| crystal | space group | case | method | remark | result |
|---|---|---|---|---|---|
| Ge7Si7C2 | P1 | B substituting for C (next to 4 Si), 1 in 4 | r2SCAN | - | lattice constant a 3.709 Å; lattice constant b 6.518 Å; lattice constant c 12.43 Å; mean distance from the doped site to its 4 nearest neighbours 2.107 Å; change in volume per atom 0.635 % |
| Sr2Rh2Ga3 | C2/m | palladium at the rhodium position, 1 in 8 | r2SCAN | doubtful: the cells may differ in a second way, such as a distortion that only some of them made, so their differences needn't come from the stated change | lattice constant a 11.15 Å; lattice constant b 3.976 Å; lattice constant c 7.695 Å |